Simulation summary

Formula & Symmetry & Case & Method & Remark & Result \\
\hline
Ag$_2$In$_2$SeS$_3$ & C2, no. 5 & +0.5% (001) biaxial strain & r2SCAN & - & E(ε) − E(0) 0.223 meV per atom; mean biaxial stress (tension positive) 0.280 GPa \\
Sr$_4$PbTe$_5$ & I4/m, no. 87 & - & PBEsol & - & mean electronic dielectric constant ε$_∞$ 8.040; long-wavelength index of refraction (isotropic average) 2.836; refractive index difference n$_e$ − n$_o$ 0.305 \\
MgHg$_2$Zn$_2$S$_5$ & Imm2, no. 44 & - & SCAN+rVV10 & - & calculated min. direct gap 1.011 eV \\
VWMo2Si8 & P4/mmm & - & PBEsol & without LO-TO splitting & maximum zone-center phonon frequency (no LO-TO splitting) 439 cm^-1 \\